Simulation summary

ReAsF [P-6m2, no. 187], at 1 GPa by rev-vdW-DF2 -> DOS within ~0.2 eV of E_F 0.708 states/eV per atom
VTiSi4 [Amm2, no. 38], +3% uniaxial deformation along [001] by DFT-PBEsol -> DOS within ~0.2 eV of E_F 0.541 states/eV per atom
Cu2AuCl3 [P-3m1] by DFT-PBE (remark: doubtful) -> DOS within ~0.2 eV of E_F 0.335 states/eV per atom
BiPb2PS6 [C2/m, no. 12] by r2SCAN+rVV10 (remark: doubtful) -> DOS within ~0.2 eV of E_F 0.163 states/eV per atom
CrTaSe4, sheet, +0.8% uniaxial strain along a shortest lattice vector by DFT-PBEsol -> DOS within ~0.2 eV of E_F 0.393 states/eV per atom, spin polarization near E_F 12.87 %, maximum site-projected spin moment 2.510 μ_B, elastic strain energy 0.395 meV atom⁻¹, uniaxial membrane stress (negative in compression) 0.539 N/m
AlZnPdY [F-43m, no. 216], in the ScPdZnAl lattice by DFT (r2SCAN) -> DOS within ~0.2 eV of E_F 0.342 states/eV per atom, mean Fermi velocity ⟨v_F⟩ 6.258 10⁵ m/s
Sn3Si [R3m] by DFT (r2SCAN) (remark: doubtful) -> DOS within ~0.2 eV of E_F 0.035 states/eV per atom
Ag5PdSn2 [Pmm2] by AM05 -> DOS within ~0.2 eV of E_F 0.292 states/eV per atom